Calculations on the PuOBr(100) surface (#129) (4.0 Å film) with PBEsol+U yield a total magnetic moment per atom of 1.67 μB per atom.
Calculations on AgMn2AsTe4 (#121) with HSE06 (remark: not the ground state) yield a total magnetic moment per atom of 1.25 μB per atom.
With LDA, we obtain for a (001) film of ZrTiSn (about 8 Å thick (on the ordered crystal's own axes), with Ga for the outermost Sn) a total magnetic moment per atom of 0.00 μB per atom.
Calculations on MnFe4Pd2Ni (P4/mmm) with TASK yield a total magnetic moment per atom of 2.15 μB per atom.
With PBEsol, we obtain for Ce2Fe2O3S2 (#139) a total magnetic moment per atom of 0.54 μB per atom.
With r2SCAN, we obtain for a (001) film of Ti2Co (about 10 Å thick ({100} on the underlying cubic axes)) a total magnetic moment per atom of 0.49 μB per atom.
With HSE06, we obtain for BaVAs2O8 (#12) a total magnetic moment per atom of 0.08 μB per atom.
With HISS, we obtain for GdScO3 (#62) a total magnetic moment per atom of 1.40 μB per atom.